Calculated properties

Crystal & Symmetry & Functional & Enthalpy of mixing ΔH_mix from the I-42d end members Ti2FePtSb2 and Ti2FePdSb2 [meV per atom] \\
\hline
Ti4Fe2PdPtSb4 & I-4, tetragonal & r2SCAN & 0.302 \\